DFT results

According to r²SCAN+rVV10, PbSeO3 [P21/m] has a density ρ of 7.14 g/cm^3, an energy relative to competing phases of -63 meV atom⁻¹ and a cohesive energy of 4.03 eV per atom. Experimentally, PbSeO3 (P21/m) has a density of 7.07 g/cm³ (molybdomenite, monoclinic, directly measured density).
At the r²SCAN level, PdAs3 [Im-3] shows a density ρ of 6.69 g/cm^3, an energy relative to competing phases of 48 meV atom⁻¹, a cohesive energy of 3.38 eV per atom and an electronic density of states at the Fermi level N(E_F) of 0.56 per eV per atom.
According to r²SCAN, Sr2AuScO4 [I4/mcm] has a density ρ of 6.04 g/cm^3, an energy relative to competing phases of 44 meV atom⁻¹ and a cohesive energy of 5.54 eV per atom.
According to r²SCAN+rVV10, BaPr3Cu4 [P-6m2] has a density ρ of 6.14 g/cm^3, an energy relative to competing phases of 32 meV atom⁻¹ and an electronic density of states at the Fermi level N(E_F) of 0.66 per eV per atom.
At the GGA-PBEsol level, Sc7Si12 [P6/m] shows a density ρ of 3.42 g/cm^3 and an electronic density of states at the Fermi level N(E_F) of 0.37 per eV per atom.
At the r²SCAN+rVV10 level, Ga2GeTe [Pmc21] shows a density ρ of 5.40 g/cm^3, an energy relative to competing phases of 16 meV atom⁻¹ and a cohesive energy of 3.37 eV per atom.
According to r²SCAN+rVV10, h-W2N3 has a density ρ of 12.22 g/cm^3, an energy relative to competing phases of 380 meV atom⁻¹, a cohesive energy of 6.48 eV per atom and an electronic density of states at the Fermi level N(E_F) of 0.37 per eV per atom.
According to r²SCAN, ScMgTiB6 [P6/mmm] has a density ρ of 3.59 g/cm^3, an energy relative to competing phases of 7 meV atom⁻¹, a cohesive energy of 6.01 eV per atom and an electronic density of states at the Fermi level N(E_F) of 0.20 per eV per atom.
According to GGA-PBEsol, Ta3Sn [Pm-3n] has a density ρ of 15.10 g/cm^3, an energy relative to competing phases of 2 meV atom⁻¹ and an electronic density of states at the Fermi level N(E_F) of 1.36 per eV per atom.
At the r²SCAN level, Ti2MoC2N [P63/mmc] shows a density ρ of 6.42 g/cm^3, an energy relative to competing phases of 34 meV atom⁻¹, a cohesive energy of 6.87 eV per atom and an electronic density of states at the Fermi level N(E_F) of 0.54 per eV per atom.
According to r²SCAN, Sc3Sb2Te [Cmcm] has a density ρ of 5.40 g/cm^3, an energy relative to competing phases of -6 meV atom⁻¹, a cohesive energy of 4.47 eV per atom and an electronic density of states at the Fermi level N(E_F) of 0.43 per eV per atom.
According to vdW-DF-cx, Bi2Te3 [P63/mmc] has a density ρ of 7.63 g/cm^3 and an energy relative to competing phases of 22 meV atom⁻¹. Experiment gives Bi2Te3 (rhombohedral, R-3m) a density of 7.7 g/cm³ (293 K).
According to r²SCAN, BaPb3Dy2Ta2O12 [R3] has a density ρ of 9.19 g/cm^3 and an energy relative to competing phases of 39 meV atom⁻¹.
At the rev-vdW-DF2 level, CaBi [Fm-3m] shows a density ρ of 6.11 g/cm^3 and an electronic density of states at the Fermi level N(E_F) of 1.428 per eV per atom.
According to r²SCAN, Fe6As4O15 [P-1] has a density ρ of 3.96 g/cm^3, an energy relative to competing phases of 47 meV atom⁻¹ and a cohesive energy of 4.76 eV per atom.
At the r²SCAN+rVV10 level, BeAlB [F-43m] shows a density ρ of 2.57 g/cm^3, an energy relative to competing phases of -31 meV atom⁻¹ and a cohesive energy of 4.73 eV per atom.
According to r²SCAN, TiMoC2 [P63/mmc] has a density ρ of 6.91 g/cm^3, an energy relative to competing phases of -5 meV atom⁻¹, a cohesive energy of 7.01 eV per atom and an electronic density of states at the Fermi level N(E_F) of 0.08 per eV per atom.
At the r²SCAN+U level, Sr4Cu2O7 [C2/m] shows a density ρ of 5.20 g/cm^3 and an energy relative to competing phases of 35 meV atom⁻¹.
According to r²SCAN, NaNbO3 [Pmc21] has a density ρ of 4.58 g/cm^3, an energy relative to competing phases of -49 meV atom⁻¹ and a cohesive energy of 5.95 eV per atom. As measured, NaNbO3 (orthorhombic, Pbcm) has a density of 4.55 g/cm³.
According to r²SCAN+rVV10, CIPS (CuInP2S6) has a density ρ of 3.41 g/cm^3, an energy relative to competing phases of 1 meV atom⁻¹ and a cohesive energy of 3.69 eV per atom.
According to r²SCAN, NaLiBrCl [R3m] has a density ρ of 2.21 g/cm^3, an energy relative to competing phases of 74 meV atom⁻¹ and a cohesive energy of 3.18 eV per atom.
At the r²SCAN level, Ni2RuAl3 [P-3m1] shows a density ρ of 6.76 g/cm^3, an energy relative to competing phases of 54 meV atom⁻¹, a cohesive energy of 5.08 eV per atom and an electronic density of states at the Fermi level N(E_F) of 0.50 per eV per atom.
According to r²SCAN, HgBe5I12 [P1] has a density ρ of 4.05 g/cm^3, an energy relative to competing phases of 8 meV atom⁻¹ and a cohesive energy of 2.53 eV per atom.
According to r²SCAN, Al6As4O15 [P-1] has a density ρ of 3.61 g/cm^3, an energy relative to competing phases of 31 meV atom⁻¹ and a cohesive energy of 5.49 eV per atom.